Within optB88-vdW, a 2D form of WNbSSe3 (Pmn21, orthorhombic) (1 ML) is found to have a density of states within about 0.2 eV of the Fermi level of 0.471 states/eV per atom.
Within GGA-PBEsol, V_Te^{×} (site 3 of 4) in Ba2GeTe5 (Cm, monoclinic) (32-atom supercell) is found to have a density of states within about 0.4 eV of the Fermi level of 0.145 states/eV per atom.
ReWSe4 (Pmmn, orthorhombic) was studied in HSE06+D3(BJ) (remark: doubtful: it includes the strain energy of another functional's geometry), where its formation energy equals -0.38 eV per atom.
Within DFT-LDA, O_C (next to 3 Nb and 3 Ti) in Nb3TiC2N2 (R3m, rhombohedral) (1 in every 8 substituted) is found to have a density of states within about 0.4 eV of the Fermi level of 0.354 states/eV per atom.
Ba2OsHO6 (Cm) was studied in r²SCAN (remark: not the ground state), where its largest spin moment on one atom equals 0.435 μB.
Within HSE, the Li2O (100) surface (P42/mnm, tetragonal) (10.7 Å thick) is found to have a mean distance to the nearest neighbour of 1.852 Å, a distance between the film's outermost nuclei of 10.12 Å and a shortest distance between two atoms of 1.785 Å.
Within rVV10, vanadium on the Se site (site 1 of 2) in ε-InSe (1 in every 16 substituted) (remark: doubtful: the moment doesn't fit the electron count, so bands are partly filled on this k-mesh) is found to have a net spin moment of the cell of 3.222 μB and a largest spin moment on one atom of 2.630 μB.
Within r²SCAN, Bi_Sb (site 2 of 3) in AlIn5Sb6 (P-4m2, tetragonal) (1 in every 24 substituted) is found to have a substitution energy of 0.43 eV.
Within GGA-PBEsol, the SnRuSe (010) surface (P21/c, monoclinic) (9.4 Å thick) is found to have a density of states within about 0.2 eV of the Fermi level of 0.637 states/eV per atom.
the Sc4AsTe3 (100) surface (I4/mmm, tetragonal) (14.2 Å thick) was studied in HSE (remark: doubtful: it includes the strain energy of another functional's geometry), where its surface energy equals 0.38 J/m².
Within HISS, Bi8Pd3Pt (R-3, rhombohedral) is found to have a density of states within about 0.4 eV of the Fermi level of 0.351 states/eV per atom.
Within GGA-PBEsol, the Sc2BaAs2 (100) surface (I4/mmm, tetragonal) (4.4 Å thick) is found to have a mean distance to the nearest neighbour of 2.778 Å, a distance between the film's outermost nuclei of 2.993 Å and a shortest distance between two atoms of 2.621 Å.
the Zn2CdS2Te (11-20) surface (P3m1, trigonal) (4.1 Å thick) was studied in r2SCAN+D3(BJ), where its electron affinity equals 3.27 eV.
Within HSE, SnGe3 (C2, monoclinic) (remark: doubtful: it includes the strain energy of another functional's geometry) is found to have a formation energy of 0.04 eV per atom.
Pt4ZrHfSc2La2 (C222, orthorhombic) was studied in r²SCAN, where its density of states within about 0.4 eV of the Fermi level equals 0.810 states/eV per atom, its shear modulus (Hill average) equals 27.81 GPa, its Young's modulus (Hill average) equals 77.05 GPa, its energy of mixing from LaScHfPt2 and LaScZrPt2 in the I-4m2 structure equals -0.659 meV/atom, its Poisson's ratio (Hill average) equals 0.385 and its longitudinal speed of sound in a polycrystal equals 3.816 km/s.
Within GGA-PBEsol, IrCo2Cr9 (Immm, orthorhombic) is found to have a density of 9.505 g/cm³, a mean distance to the nearest neighbour of 2.365 Å, a lattice constant a of 4.002 Å, a lattice constant b of 7.898 Å, a lattice constant c of 8.601 Å and a mean distance from Ir to its 14 nearest neighbours of 2.646 Å.